DFT results

compound & space group & case & functional & remark & calculated band gap [eV] \\
\hline
ZrVS$_3$Se & Pm, #6 & +0.75% uniaxial strain along [010] & HSE & doubtful & 0.30 \\
CO$_2$ (carbon dioxide) & Pbcn, #60 & at 2 GPa & B1WC & - & 8.33 \\
Ni$_2$Ge (dinickel germanide) & P6$_3$/mmc, #194 & - & WC & - & 0.00 \\
Cd$_5$HgSSe$_5$ & P3m1, #156 & - & HSE & - & 1.20 \\